Calculations on a neutral Zn antisite on the Sc site (Zn<sub>Sc</sub>) in CaSc<sub>2</sub>Zn<sub>9</sub> in C2/m (supercell size: 36 atoms, reference: pure elements) with vdW-DF2 (remark: doubtful: it includes the strain energy of another functional's geometry) yield an E<sub>f</sub> of 0.64 eV.
With DFT-PBEsol, we obtain for Mg<sub>2</sub>Mn<sub>2</sub>Se<sub>3</sub>Te in Fmm2 (remark: not the ground state) a MAE density (easy axis if positive) of 0.228 MJ/m³, a m<sub>L</sub> (most magnetic element) of 0.017 μ_B, a MgMnTe<sub>2</sub>–MgMnSe<sub>2</sub> mixing energy (P-4m2 endmembers as reference) of 7.318 meV/atom, a ν (Hill average) of 0.379, a longitudinal sound velocity v<sub>l</sub> (polycrystalline) of 4.035 km/s and a transverse wave speed c<sub>T</sub> in a polycrystalline solid of 1.782 km/s.
Calculations on SnPb3F12 in P4/mmm with DFT-PBEsol yield a calculated band gap E<sub>g</sub> of 1.74 eV.
Calculations on a neutral native In interstitial (In<sub>i</sub>) in Ga<sub>2</sub>In<sub>5</sub>P<sub>3</sub>Sb<sub>4</sub> in Cm (calculated in a cell of 42 atoms) with hybrid DFT (HSE06) (remark: doubtful) yield a net magnetic moment of the simulation cell (spin only) of 0.000 μ_B and a largest single-site spin moment (m<sub>max</sub>) of 0.000 μ_B.
With optB88-vdW, we obtain for the AlHfIr<sub>2</sub>Sr(100) surface in I-4m2 (film thickness 12.7 Å) an electronic DOS in a window of about ±0.2 eV centered on the Fermi energy of 0.535 states/eV per atom.
Calculations on As<sub>5</sub>ScY<sub>4</sub> in I4/m with hybrid DFT (HSE06) yield an electronic DOS in a window of about ±0.2 eV centered on the Fermi energy of 0.061 states/eV per atom.
With hybrid DFT (HSE06), we obtain for a neutral C antisite on the Si site (C<sub>Si</sub>) (site 6 of 10) in C<sub>2</sub>GeSi<sub>13</sub> in Cm (calculated in a cell of 32 atoms) an electronic DOS in a window of about ±0.4 eV centered on the Fermi energy of 0.046 states/eV per atom.
Calculations on LuCuCoAsP in C2221 with PBEsol+DMFT yield a max. long-lived d moment (PM state) of 0.121 μ_B, a largest instantaneous d-shell magnetic moment of 1.337 μ_B and a quasiparticle mass enhancement of 1.201.
With hybrid DFT (HSE06), we obtain for a neutral Ga-site vacancy (V<sub>Ga</sub>) (12-fold site) in FeGa<sub>5</sub>Zr in P4/mmm (supercell size: 28 atoms, reference: pure elements) (remark: doubtful: it includes the strain energy of another functional's geometry) an E<sub>f</sub> of 1.09 eV.
With DFT (r2SCAN), we obtain for a neutral Ir antisite on the Ni site (Ir<sub>Ni</sub>) in IrNiSi in P4/nmm (calculated in a cell of 24 atoms) an electronic DOS in a window of about ±0.4 eV centered on the Fermi energy of 0.730 states/eV per atom.
With HSEsol, we obtain for a Sb substitutional on Te (Sb<sub>Te</sub>) (site 2 of 2) in Pt<sub>2</sub>SSe<sub>2</sub>Te in Pm (1 of 4 replaced) an electronic DOS in a window of about ±0.4 eV centered on the Fermi energy of 0.138 states/eV per atom.
Calculations on Ba2Pt5Cu5 in Pmmm with DFT-PBEsol yield an electronic DOS in a window of about ±0.4 eV centered on the Fermi energy of 0.410 states/eV per atom.